1. SiOCH model surface of methylated a-SiO2 (2.8 Si-CH3/nm², 1.4 OH/nm²), (1-ethyl-1,4-cyclohexadiene)(ethylbenzene)ruthenium adsorbed on a full inhibitor layer of acetic acid (bound by AcOH + OH* → C2H3O2* + H2O; 0.7 per nm²), 1.45 nm² cell: transition-state theory on ωB97M-V//r²SCAN+rVV10 (remark: not checked against measurements; crowded by its periodic images; one patch of a glass that a learned potential made; the slab may have a lower form; with estimated vibrations) Arrhenius E_des for intact molecular desorption at 250 °C 0.79 eV, log10(k_des/s⁻¹) for molecular desorption at 150 °C 9.7, log10(k_des/s⁻¹) for molecular desorption at 250 °C 11.5, log10(k_des/s⁻¹) for molecular desorption at 350 °C 12.7
2. a-Al2O3 with an OH site density of 7.2 sites/nm², MoO2Br2 adsorbed, 1.11 nm² cell: transition-state theory on optB88-vdW//r²SCAN+rVV10 (remark: not checked against measurements; includes a surface proton's move; one patch of a glass that a learned potential made; the slab has a lower form) Arrhenius E_des for intact molecular desorption at 250 °C 1.50 eV, log10(k_des/s⁻¹) for molecular desorption at 150 °C 0.5, log10(k_des/s⁻¹) for molecular desorption at 250 °C 3.9, log10(k_des/s⁻¹) for molecular desorption at 350 °C 6.2, log10(k_des/s⁻¹) for molecular desorption at 450 °C 7.9